Task: estimate the rev-vdW-DF2 result for RhCl(PF3)2 adsorbed on Rh(111) precovered with 3.8 NH per nm² (1.57 nm² cell) (remark: it may split as it lands).
Answer: shortest Rh(adsorbate)–Rh(surface) bond length 2.59 Å, shortest Cl-Rh distance (adsorbate Cl, surface Rh) 2.38 Å, length of the Rh–Cl bond in the adsorbed state 2.53 Å, length of the Rh–P bond in the adsorbed state 2.18 Å and longest intra-adsorbate F-P bond length 1.60 Å